r2SCAN+rVV10 predicts that a shorted FeCAP made of (001)-oriented Pca21 Hf₀.₅Zr₀.₅O₂ and (111)-oriented, tantalum-terminated TaN electrodes (8 cation planes thick, ordered alloy, rock-salt TaN strained to fit the film, abrupt single-domain model, polarization counted from cubic fluorite, with 1/2 O added for each outermost cation at its top interface, polarized toward the top interface, planes counted from the interface that the polarization points away from) (remark: not checked against measurements; an electrode reconstructed) has an out-of-plane polar cation–anion displacement δz in cation plane 8 of 0.27 Å. r2SCAN+rVV10 predicts that a shorted capacitor of polar (Pca21) ZrO2 (001) between W(110) electrodes (10 cation planes thick, bcc W strained to fit the film, abrupt single-domain model, polarization counted from cubic fluorite, planes counted from the interface that the polarization points away from) (remark: not checked against measurements) has an out-of-plane polar cation–anion displacement δz in cation plane 8 of 0.31 Å and an out-of-plane polar cation–anion displacement δz in cation plane 9 of 0.31 Å.